Computed values

[DFT-r2SCAN] Ga7AlP8 (space group F-43m): elastic constant (C11) = 141 GPa, elastic constant (C12) = 61.2 GPa, elastic constant (C44) = 72.0 GPa
[r2SCAN+rVV10] monoclinic ordered La3GeSe0.5S1.5 (space group No. 12): elastic constant (C11) = 163 GPa, elastic constant (C12) = 26.8 GPa, elastic constant (C13) = 28.5 GPa, elastic constant (C22) = 128 GPa, elastic constant (C23) = 67.9 GPa, elastic constant (C33) = 119 GPa
[r2SCAN+U] triclinic Ca8Fe5W3O24 (space group No. 2): elastic constant (C24) = -0.8 GPa, elastic constant (C25) = -1.3 GPa, elastic constant (C26) = -2.0 GPa, elastic constant (C34) = 1.5 GPa, elastic constant (C35) = 4.9 GPa, elastic constant (C36) = -2.0 GPa
[DFT-r2SCAN] triclinic SrZn(OH)4·H2O (space group No. 2): elastic constant (C24) = 7.9 GPa, elastic constant (C25) = -0.9 GPa, elastic constant (C26) = 7.2 GPa, elastic constant (C34) = 4.3 GPa, elastic constant (C35) = 0.8 GPa, elastic constant (C36) = -5.0 GPa
[DFT-r2SCAN] hexagonal TiTaGe (space group No. 189): elastic constant (C11) = 291 GPa, elastic constant (C12) = 116 GPa, elastic constant (C13) = 138 GPa, elastic constant (C33) = 257 GPa, elastic constant (C44) = 108 GPa
[DFT-r2SCAN] monoclinic La3In4Al2 (space group No. 12): elastic constant (C46) = 1.9 GPa
[DFT-r2SCAN] goosecreekite (CaAl2Si6O16·5H2O): elastic constant (C44) = 35.5 GPa, elastic constant (C55) = 26.7 GPa, elastic constant (C66) = 31.1 GPa, elastic constant (C15) = -3.7 GPa, elastic constant (C25) = -14.9 GPa, elastic constant (C35) = -5.3 GPa
[DFT-r2SCAN] monoclinic BaSr3Ga (space group No. 12): elastic constant (C46) = -1.5 GPa